Calculated properties

| compound | case | theory | remark | result |
|---|---|---|---|---|
| FeAl₃Si₂(001)/BaHfN₂(001) stack | - | r2SCAN+rVV10 | this method failed a lab check: work of separation | W_sep 2.56 J m-2 |
| vertical Mo₀.₇₅W₀.₂₅Te₂/WTeS heterostructure of monolayers | - | HSE06 with r2SCAN's spin-orbit shift | - | computed energy gap of WTeS 1.649 eV; computed energy gap of Mo₀.₇₅W₀.₂₅Te₂ 1.328 eV |
| I4/mcm Zr2Ni(110) on Fm-3m Na2O(111) | - | r2SCAN+rVV10 | this method failed a lab check: work of separation | W_sep 1.49 J m-2 |
| B_Si substitutional impurity at the NiSi(001)∥Si(001) interface | 2D concentration of 0.56×10¹⁴ atoms per cm² | r2SCAN meta-GGA | another sort of site lies lower; the contact is strongly strained; an idealized interface; this method failed its lab check | segregation energy from bulk Si -0.65 eV; E_seg (relative to bulk NiSi) -1.28 eV |
| BaF₂(110) covered by Ni(001) | - | r2SCAN+rVV10 | - | film–substrate separation 2.25 angstrom |
| GaSb(110) with a CdSnAs₂(110) overlayer | - | r2SCAN+rVV10 with HSE06 band edges | not checked against measurements | Ev(CdSnAs₂) - Ev(GaSb) -0.47 eV; Ec(CdSnAs₂) - Ec(GaSb) -0.90 eV |
| Si(100)–epitaxial BaO interface, with 6 added O atoms | - | r2SCAN with HSE06 band edges | this method failed its lab check | Ev(Si) - Ev(BaO) 1.24 eV; CBM of BaO above the VBM of Si 1.90 eV |
| β-Ga₂O₃(100) covered by Ti₂Ga | - | r2SCAN with HSE06 band edges | this method failed its lab check | Schottky barrier height for electrons 0.14 eV; Schottky barrier height for holes 4.05 eV |
| P-62m Pt2Ge(10-10) on Fm-3m Ni(100) | - | r2SCAN+rVV10 | - | W_sep 4.24 J m-2; shortest nearest-neighbor distance across the interface 2.37 angstrom; ΔΦ (Pt₂Ge relative to Ni) 0.07 eV |
| ThTe(110)/Zn₂V₂O₇(021) stack | - | r2SCAN+rVV10 | this method failed a lab check: work of separation | W_sep 2.70 J m-2 |
| AlAs(110) with a Sr₃V₂O₈(0001) overlayer | - | r2SCAN+rVV10 with HSE06 band edges | - | Ev(Sr₃V₂O₈) - Ev(AlAs) -2.66 eV; Ec(Sr₃V₂O₈) - Ec(AlAs) 0.59 eV |
| Fm-3m HoTe(100) on F-43m InP(110) | - | r2SCAN+rVV10 | this method failed a lab check: work of separation | W_sep 1.09 J m-2 |
| Mo0.25W0.75Te2 on PtTeS | - | r2SCAN+rVV10 with HSE06 band edges | unreliable, as it has next to no gap | Ec(Mo₀.₂₅W₀.₇₅Te₂) - Ec(PtTeS) 1.124 eV |
| V₂O₅(001) with a XeF₂(211) overlayer | - | r2SCAN+rVV10 with HSE06 band edges | - | Ev(XeF₂) - Ev(V₂O₅) 1.64 eV; Ec(XeF₂) - Ec(V₂O₅) 2.69 eV |
| Si–Sc₂O₃ interface | - | r2SCAN with hybrid band edges | a learned potential made the glass; this method failed its lab check | Ec(Sc₂O₃) - Ec(Si) 1.386 eV; Ev(Si) - Ev(Sc₂O₃) 3.274 eV |
| interface between largely disordered NbTl and ZrO₂ | - | r2SCAN with HSE06 band edges | a learned potential made the glass; doubtful | Schottky barrier height for holes 3.958 eV |
| Si(110) with an AlGaN₂(100) [wurtzite (11-20)] overlayer | - | r2SCAN+rVV10 with HSE06 band edges | - | Ev(AlGaN₂) - Ev(Si) -2.11 eV; Ec(AlGaN₂) - Ec(Si) 1.16 eV |
| Mo-ended Mo₂B(001) covered by Y(0001) | - | r2SCAN+rVV10 | - | W_sep 3.40 J m-2; adhesion energy Wad (capped at twice the metal's surface energy) 2.42 J m-2; equilibrium contact angle 0 degrees; film–substrate separation 2.41 angstrom |
| Si(111) covered by Sc₅Si₃, with segregated O | - | r2SCAN meta-GGA | - | interface energy E_int -1.31 J m-2 |
| ScPO₄(100) covered by Pt(111) | - | r2SCAN+rVV10 | this method failed a lab check: a work of adhesion's change between two substrates | W_sep 0.70 J m-2; adhesion energy Wad (capped at twice the metal's surface energy) 0.70 J m-2; equilibrium contact angle 132 degrees |
| Nb₅Si₃(101)/Nb₂O₅(100) stack | - | r2SCAN+rVV10 | - | shortest nearest-neighbor distance across the interface 2.09 angstrom; interfacial dipole shift -1.29 eV |
| monolayer ZrS2 on As(01-12) | - | r2SCAN+rVV10 with HSE06 band edges | this method failed a lab check: a barrier's change between two contacts, against spectra | Schottky barrier height for electrons 0.262 eV; Schottky barrier height for holes 1.724 eV |
| Zr₃GeO₈(001)/XeIF₇(001) stack | - | r2SCAN+rVV10 | - | W_sep 0.17 J m-2; shortest nearest-neighbor distance across the interface 2.50 angstrom; interfacial dipole shift 0.67 eV |
| Fm-3m SrF2(110) on monolayer MoSe2 | - | r2SCAN+rVV10 | an idealized interface; this method failed its lab check | inverse interfacial capacitance density in the optical limit 9.4 m²/F; additional equivalent oxide thickness (EOT) with clamped ions 3.2 angstrom |